Calculations on the reaction [C4H9S]* + MoO2Cl2 → Cl* + [C4H9S]MoO2Cl at a full inhibitor layer of butanethiol (bound by BuSH + OH* → C4H9S* + H2O; 4.1 per nm²), less one molecule per cell, on a-WO3 surface (4.1 OH nm⁻²) representing the native oxide of tungsten (1.46 nm² cell) with r²SCAN+rVV10 (remark: not checked against measurements; one patch of a glass that a learned potential made; other bonds change too; the separated products may be too high) yield a ΔE, separated reactants → separated products of 0.22 eV.